Computed values

r2SCAN run on B20 manganese monosilicide, dilute C_Si center finished: enthalpy of dissolution per solute atom at saturation = 3.45 eV, volume difference relative to the pure host = -5.7 Å³ per solute atom, impurity moment μ_imp = -0.3 μ_B
r2SCAN run on C40 TaSi2 (space group P6222), dilute Y solute (remark: it replaces Ta) finished: enthalpy of dissolution per solute atom at saturation = 2.24 eV, volume difference relative to the pure host = 11.5 Å³ per solute atom, strongest impurity–vacancy binding energy (vacancy on a neighbouring site) = 0.40 eV
r2SCAN run on CoCu2Al7 (space group P4/mnc), dilute Zn solute (remark: it replaces Al) finished: enthalpy of dissolution per solute atom at saturation = 0.10 eV, volume difference relative to the pure host = -1.1 Å³ per solute atom
r2SCAN run on CrSi (space group P213), dilute Ga solute (remark: it replaces Si) finished: enthalpy of dissolution per solute atom at saturation = 0.45 eV, volume difference relative to the pure host = 4.5 Å³ per solute atom
r2SCAN run on 211 MAX phase vanadium aluminum carbide, Ag at infinite dilution (remark: it replaces Al) finished: enthalpy of dissolution per solute atom at saturation = 0.74 eV, volume difference relative to the pure host = 2.7 Å³ per solute atom
r2SCAN run on δ-niobium nitride, Ga at infinite dilution (remark: it replaces Nb) finished: enthalpy of dissolution per solute atom at saturation = 1.66 eV, volume difference relative to the pure host = -1.5 Å³ per solute atom
r2SCAN run on CuAu-type NiPt, Pd at infinite dilution (remark: it replaces Pt) finished: enthalpy of dissolution per solute atom at saturation = 0.07 eV, volume difference relative to the pure host = 0.0 Å³ per solute atom, impurity moment μ_imp = 0.3 μ_B
r2SCAN run on Co3W (space group P-6m2, hexagonal), P at infinite dilution (remark: it replaces W; Another defect let the crystal relax to a form that is 4 meV per atom lower, so the crystal may be unstable, though in a metal so small a gain may come from the sampling of k-points) finished: enthalpy of dissolution per solute atom at saturation = -1.39 eV, volume difference relative to the pure host = -6.0 Å³ per solute atom
r2SCAN run on orthorhombic dimolybdenum carbide, dilute Zr_Mo center finished: enthalpy of dissolution per solute atom at saturation = 0.67 eV, volume difference relative to the pure host = 5.1 Å³ per solute atom
r2SCAN+rVV10 run on mitrofanovite Pt3Te4 (space group R-3m, rhombohedral), Si at infinite dilution (remark: it replaces Te) finished: enthalpy of dissolution per solute atom at saturation = 1.46 eV, volume difference relative to the pure host = -1.4 Å³ per solute atom
r2SCAN run on RhSnZr (space group P-62c, hexagonal), Ir at infinite dilution (remark: it replaces Rh) finished: enthalpy of dissolution per solute atom at saturation = -0.11 eV, volume difference relative to the pure host = 0.4 Å³ per solute atom
r2SCAN run on zeta-Fe2N-type ditungsten carbide, dilute O_C center finished: enthalpy of dissolution per solute atom at saturation = 2.84 eV, volume difference relative to the pure host = 0.9 Å³ per solute atom
r2SCAN run on FePd2Se2 (space group Ibam, orthorhombic), Hf at infinite dilution (remark: it replaces Pd) finished: enthalpy of dissolution per solute atom at saturation = 1.09 eV, volume difference relative to the pure host = 8.7 Å³ per solute atom
r2SCAN run on CoPd (space group Cmcm, orthorhombic), Sn at infinite dilution (remark: it replaces Co) finished: enthalpy of dissolution per solute atom at saturation = 1.58 eV, volume difference relative to the pure host = 9.1 Å³ per solute atom
r2SCAN run on In4Pd2Y5 (space group Pbam, orthorhombic), Al at infinite dilution (remark: it replaces In) finished: enthalpy of dissolution per solute atom at saturation = 0.29 eV, volume difference relative to the pure host = -4.7 Å³ per solute atom
r2SCAN run on Zr2InN (space group P63/mmc), dilute O solute on N's site finished: enthalpy of dissolution per solute atom at saturation = 0.76 eV, volume difference relative to the pure host = -0.7 Å³ per solute atom
r2SCAN run on delta-AuSn (space group P6_3/mmc, hexagonal), Nb at infinite dilution (remark: it replaces Au) finished: enthalpy of dissolution per solute atom at saturation = 1.11 eV, volume difference relative to the pure host = -0.5 Å³ per solute atom
r2SCAN run on Sc2Te (space group Pnma, orthorhombic), Si at infinite dilution (remark: it replaces Te) finished: enthalpy of dissolution per solute atom at saturation = 0.00 eV, volume difference relative to the pure host = -7.3 Å³ per solute atom
r2SCAN run on Cu4Sn2Sr (space group I4/mcm, tetragonal), Hf at infinite dilution (remark: it replaces Sr) finished: enthalpy of dissolution per solute atom at saturation = 1.49 eV, volume difference relative to the pure host = -12.7 Å³ per solute atom, impurity moment μ_imp = 0.5 μ_B
r2SCAN run on Mn3B4 (space group Immm), dilute Zn solute (remark: it replaces Mn) finished: enthalpy of dissolution per solute atom at saturation = 1.50 eV, volume difference relative to the pure host = 1.4 Å³ per solute atom
r2SCAN run on L12 Ni3Ge (space group Pm-3m), dilute V solute (remark: it replaces Ge) finished: enthalpy of dissolution per solute atom at saturation = 0.08 eV, volume difference relative to the pure host = -0.8 Å³ per solute atom
r2SCAN run on Cu4Hf3Si2 (space group P-62m, hexagonal), As at infinite dilution (remark: it replaces Si) finished: enthalpy of dissolution per solute atom at saturation = 0.18 eV, volume difference relative to the pure host = 1.8 Å³ per solute atom
r2SCAN run on B6Ca3Rh8 (space group Fmmm, orthorhombic), P at infinite dilution (remark: it replaces B) finished: enthalpy of dissolution per solute atom at saturation = 0.47 eV, volume difference relative to the pure host = 7.4 Å³ per solute atom
r2SCAN run on CaPdSi (space group P2_1/c, monoclinic), Zn at infinite dilution (remark: it replaces Si) finished: enthalpy of dissolution per solute atom at saturation = 0.22 eV, volume difference relative to the pure host = 2.3 Å³ per solute atom
r2SCAN run on EuSe3Zr (space group Pnma, orthorhombic), Al at infinite dilution (remark: it replaces Zr) finished: enthalpy of dissolution per solute atom at saturation = 0.52 eV, volume difference relative to the pure host = -5.1 Å³ per solute atom
r2SCAN run on Cu3Au-type Ni3Pt, Ca at infinite dilution (remark: it replaces Ni) finished: enthalpy of dissolution per solute atom at saturation = 3.09 eV, volume difference relative to the pure host = 12.0 Å³ per solute atom
r2SCAN run on tau-phase B6Co21U2, Te at infinite dilution (remark: it replaces U) finished: enthalpy of dissolution per solute atom at saturation = 2.30 eV, volume difference relative to the pure host = 0.7 Å³ per solute atom
r2SCAN run on Ru2Si (space group Pnma, orthorhombic), Co at infinite dilution (remark: it replaces Ru) finished: enthalpy of dissolution per solute atom at saturation = 0.36 eV, volume difference relative to the pure host = -2.9 Å³ per solute atom, impurity moment μ_imp = 0.8 μ_B
r2SCAN run on epsilon-nickel nitride, Ag at infinite dilution (remark: it replaces Ni) finished: enthalpy of dissolution per solute atom at saturation = 1.51 eV, volume difference relative to the pure host = 7.5 Å³ per solute atom
r2SCAN run on Ba4Si23 (space group Pm-3n), dilute Ga solute (remark: it replaces Si) finished: enthalpy of dissolution per solute atom at saturation = -0.55 eV, volume difference relative to the pure host = 4.0 Å³ per solute atom
r2SCAN run on Hf4N5Sc (space group I4/m, tetragonal), dilute O_N center finished: enthalpy of dissolution per solute atom at saturation = 0.95 eV, volume difference relative to the pure host = 0.2 Å³ per solute atom
r2SCAN run on theta-TaN (space group P-6m2), dilute Cu solute (remark: it replaces Ta) finished: enthalpy of dissolution per solute atom at saturation = 2.68 eV, volume difference relative to the pure host = -1.8 Å³ per solute atom